Calculated properties

Cs2LiInCl6 [P-3m1], -0.75% uniaxial strain along [1-100] by DFT (r2SCAN) => energy relative to the unstrained cell 0.135 meV/atom, uniaxial stress, positive in tension -0.198 GPa
monoclinic Ba2SiS4 [P21/m] by hybrid DFT (HSE06) (remark: without LO-TO splitting) => highest zone-center phonon 542 cm⁻¹
monoclinic ordered AgGaS1.5Te0.5 [C2], +3% biaxial strain in the (001) plane, other dimensions held by DFT (LDA) => energy relative to the unstrained cell 17.59 meV/atom, mean in-plane stress, positive in tension 3.946 GPa
cubic ZnRbCsSe [F-43m] by DFT-PBEsol => calculated band gap 1.66 eV
trigonal AgLaK2I6 [P-3m1] by DFT-PBEsol (remark: without LO-TO splitting) => highest zone-center phonon 151 cm⁻¹
nine-layer rhombohedral RuBaO3 by BEEF-vdW => density of states within about 0.4 eV of the Fermi level 0.644 states/eV per atom
ZrCdAg2 [I-4m2] by DFT-PBEsol => bulk modulus 116 GPa
orthorhombic YMgNO [Pmc21] by hybrid DFT (HSE06) => bulk modulus 124 GPa
tetragonal OsBeGe [I4mm] by DFT-PBEsol => formation energy -0.23 eV per atom
monoclinic Be2Ge2PBiAs2 [C2] by DFT (LDA) (remark: doubtful: the gap is so narrow that the bands may be inverted) => hole mass (harmonic mean over directions) 0.122 m_e
Al2B4N5As [R3] by N12 => electron effective mass 1.20 electron masses
BaSr3Co2Pd2N2 [Fmmm] by SG4 (remark: doubtful: the cell and its end members may not have kept one structure) => energy of mixing from Sr2CoPdN and Ba2CoPdN in the P4/mmm structure 7.509 meV/atom
hexagonal CuZr6Si2 [P-62m] by DFT-PBEsol => volume 19.0 Å³ per atom
B2 TiRh [Pm-3m] by hybrid DFT (HSE06) => formation energy -0.86 eV per atom; vs experiment: TiRh (phase not stated): formation enthalpy -143 kJ/mol (calorimetry at 1400 K, high-temperature mixing calorimetry)
orthorhombic V3ZrC4 [Pmmm] by DFT (r2SCAN) => density of states within about 0.2 eV of the Fermi level 0.491 states/eV per atom
monoclinic GaAgSeTe [Cc], at 3 GPa by MACE-MPA-0 (machine-learned potential) => lowest optical phonon at the zone centre (negative if imaginary) 22.26 cm⁻¹
tetragonal ordered Cd0.8Zn0.2Se0.2Te0.8 [I-4m2], -0.75% biaxial strain in the (001) plane by Stillinger-Weber (force field) => volume 31.3 Å³ per atom
orthorhombic AuKO2 [Cmcm], +1.5% biaxial strain in the (001) plane by DFT (r2SCAN) => energy relative to the unstrained cell 1.784 meV/atom, mean in-plane stress, positive in tension 0.969 GPa
cubic SrFrF3 [Pm-3m] by DFT (r2SCAN) => mean electronic relative permittivity 2.280, long-wavelength refractive index (mean over directions) 1.510, birefringence (extraordinary less ordinary index) 0.000
orthorhombic ordered In0.5Al0.5P0.5Sb0.5 [Pmm2] by DFT (LDA) => volume 26.2 Å³ per atom
Heusler Co2MnSi [Fm-3m], +1% biaxial strain in the (001) plane, other dimensions held by DFT (LDA) => magnetic moment 1.25 μB per atom; vs experiment: unstrained Co2MnSi (Fm-3m): saturation moment per atom 1.27 μB
InB2As2Sb [Imm2] by hybrid DFT (HSE06) => calculated band gap 0.00 eV
rhombohedral ZnMnNiSr [R3m] by SCAN+rVV10 => density of states within about 0.2 eV of the Fermi level 0.716 states/eV per atom, mean Fermi velocity 3.431 10⁵ m/s, spin polarisation near the Fermi level -40.34 %, largest spin moment on one atom 3.926 μB
cubic GaAuTi [F-43m] by DFT (r2SCAN) => electron effective mass 0.81 electron masses